Simulation summary

With PBEsol, we obtain for CoSn (P213) a net spin moment of 0.00 Bohr magnetons per atom.
Calculations on 211 MAX phase Ta2AlC with r²SCAN yield a net spin moment of 0.00 Bohr magnetons per atom.
Calculations on P2Br4 (P-1) with r2SCAN+D4 yield a net spin moment of 0.00 Bohr magnetons per atom.
With r²SCAN, we obtain for α-B6O a net spin moment of 0.00 Bohr magnetons per atom.
Calculations on MnP-type MoAs (Pnma) with r²SCAN yield a net spin moment of 0.00 Bohr magnetons per atom.
Calculations on orthorhombic CeCrN2 (Pnma) with PBEsol yield a net spin moment of 0.00 Bohr magnetons per atom.
With r²SCAN, we obtain for monoclinic La2RhCu (P21/m) a net spin moment of 0.00 Bohr magnetons per atom.
Calculations on monoclinic Y3ONS2 (C2/m) with r²SCAN yield a net spin moment of 0.00 Bohr magnetons per atom.